Simulation summary

reaction Mo(PhEt)2* → Mo(PhEt)* + PhEt* on Mo(321) precovered with 5.4 CO per nm², 1.67 nm² cell, PhEt: ethylbenzene | harmonic transition-state theory on r²SCAN+rVV10//rev-vdW-DF2 (remark: the same calculation in rev-vdW-DF2 missed its lab check on clean surfaces' barriers; may be too fast, as any rise to the separated fragments isn't counted) | log10 of the reaction probability per collision from the gas (300 °C, if the layer doesn't block it): 0.0
reaction Rh(cod)(Cp)* → Rh(cyclo[CCHCHCHCH])(cod)* + H* on Rh(111) precovered with 7.6 O per nm², 1.57 nm² cell, cod: 1,5-cyclooctadiene | harmonic transition-state theory on RPBE//rev-vdW-DF2 (remark: the layer has a lower arrangement that the search missed; the layer rearranges into a higher form than its reference, and a lower one may exist; the search may have missed a lower arrangement of the layer; any barrier to entering the layer is left out; may be too fast, as any rise to the separated fragments isn't counted) | log10 of the reaction probability per collision from the gas (300 °C, if the layer doesn't block it): -13.8
reaction HCOOH* → HCO* + OH* on Ru(10-15) precovered with 1.2 dmbd per nm², 1.69 nm² cell, dmbd: 2,3-dimethylbutadiene | harmonic transition-state theory on rev-vdW-DF2 (remark: this method missed its lab check on clean surfaces' barriers; any barrier to entering the layer is left out) | log10 of the reaction probability per collision from the gas (300 °C, if the layer doesn't block it): 0.0